Simulation summary

With PBEsol, we obtain for CoRuSi2 [P4mm] (under 12 GPa pressure) a volume per atom of 11.5 Å³/atom.